{"formula": "corundum (Al₂O₃)", "case": "(Mg_Al + Hᵢ) complex, charge +2, C1 symmetry", "xc": "RPBE at r2SCAN's lattice", "bond length r(H–O) in the defect centre [Å]": 1.005, "H···A distance (A = nearest acceptor faced by the defect H, here O) [Å]": 1.654}